Computed values

r2SCAN+rVV10 gives CaIn$_2$ [P6$_3$/mmc] a maximum plasma frequency over all directions of 2.34 eV and a plasma frequency anisotropy (ω$_p$,max − ω$_p$,min) of 0.76 eV.
r2SCAN+rVV10 gives TiW$_2$NiB$_3$ [Cmc2$_1$] a maximum plasma frequency over all directions of 3.73 eV and a plasma energy ratio max(ħω_p)/min(ħω_p) of 1.35.
r2SCAN+rVV10 predicts that HfSiTe [P4/nmm] has a maximum plasma frequency over all directions of 4.42 eV and a plasma frequency anisotropy (ω$_p$,max − ω$_p$,min) of 3.17 eV.
r2SCAN+rVV10 predicts that Ti$_2$GaO [P6$_3$/mmc] has a maximum plasma frequency over all directions of 3.06 eV and a plasma frequency anisotropy (ω$_p$,max − ω$_p$,min) of 1.02 eV.
r2SCAN+rVV10 gives Ca7Tl2N2Te [Cmmm] a maximum plasma frequency over all directions of 1.22 eV and a plasma frequency anisotropy (ω$_p$,max − ω$_p$,min) of 0.19 eV.
r2SCAN+rVV10 gives SrSn$_2$ [Cmcm] a maximum plasma frequency over all directions of 6.87 eV and a plasma frequency anisotropy (ω$_p$,max − ω$_p$,min) of 5.22 eV.
r2SCAN+rVV10 predicts that LuRhC$_2$ [Amm2] has a maximum plasma frequency over all directions of 4.09 eV and a plasma frequency anisotropy (ω$_p$,max − ω$_p$,min) of 1.99 eV.
r2SCAN+rVV10 predicts that Cs$_2$Au$_3$Zn$_3$ [P3m1] has a maximum plasma frequency over all directions of 5.02 eV and a plasma frequency anisotropy (ω$_p$,max − ω$_p$,min) of 3.76 eV.
r2SCAN+rVV10 gives NaBaIr$_4$As$_4$ [Cmmm] a maximum plasma frequency over all directions of 3.56 eV and a plasma frequency anisotropy (ω$_p$,max − ω$_p$,min) of 0.47 eV.
r2SCAN+rVV10 predicts that IrY<sub>2</sub>LuI<sub>3</sub> [P2<sub>1</sub>/m] has a maximum plasma frequency over all directions of 2.32 eV and an intermediate-to-minimum plasma frequency ratio of 4.2.
r2SCAN+rVV10 predicts that pašavaite (Pd$_3$Pb$_2$Te$_2$) has a maximum plasma frequency over all directions of 3.35 eV and a mean in-plane plasma energy ħω_p of 3.28 eV.
r2SCAN+rVV10 predicts that AuSe$_2$ [P$\bar{3}$m1] has a maximum plasma frequency over all directions of 8.16 eV and a mean in-plane plasma energy ħω_p of 7.63 eV.
r2SCAN+rVV10 predicts that NaAl5Ge [P4/nmm] has a maximum plasma frequency over all directions of 7.77 eV and a plasma frequency anisotropy (ω$_p$,max − ω$_p$,min) of 6.72 eV.
r2SCAN+rVV10 gives Th$_2$Pd$_2$Se [I4/mmm] a maximum plasma frequency over all directions of 4.49 eV and a plasma frequency anisotropy (ω$_p$,max − ω$_p$,min) of 3.59 eV.
r2SCAN+rVV10 predicts that ordered Sr$_{0.5}$Ca$_{0.5}$Ga$_3$ [I$\bar{4}$m2] has a maximum plasma frequency over all directions of 4.47 eV and a plasma frequency anisotropy (ω$_p$,max − ω$_p$,min) of 3.33 eV.
r2SCAN+rVV10 predicts that LiZn$_2$ [P6$_3$/mmc] has a maximum plasma frequency over all directions of 8.93 eV and a plasma frequency anisotropy (ω$_p$,max − ω$_p$,min) of 2.31 eV.
r2SCAN+rVV10 gives hexagonal CuS a maximum plasma frequency over all directions of 4.12 eV and a plasma frequency anisotropy (ω$_p$,max − ω$_p$,min) of 2.61 eV.
r2SCAN+rVV10 gives KCu$_4$P$_2$ [Cmmm] a maximum plasma frequency over all directions of 5.49 eV and a plasma frequency anisotropy (ω$_p$,max − ω$_p$,min) of 2.11 eV.
r2SCAN+rVV10 predicts that Zr$_3$Te$_2$ [I4/mmm] has a maximum plasma frequency over all directions of 3.55 eV and a plasma frequency anisotropy (ω$_p$,max − ω$_p$,min) of 2.39 eV.
r2SCAN+rVV10 predicts that Ca$_2$PtGe$_3$ [P6/mmm] has a maximum plasma frequency over all directions of 3.86 eV and a plasma frequency anisotropy (ω$_p$,max − ω$_p$,min) of 1.04 eV.
r2SCAN+rVV10 gives ScZn$_9$Sb$_2$ [P321] a maximum plasma frequency over all directions of 5.00 eV and a plasma frequency anisotropy (ω$_p$,max − ω$_p$,min) of 0.14 eV.
r2SCAN+rVV10 gives TiPtGa [P63/mmc] a maximum plasma frequency over all directions of 3.60 eV and a plasma frequency anisotropy (ω$_p$,max − ω$_p$,min) of 0.16 eV.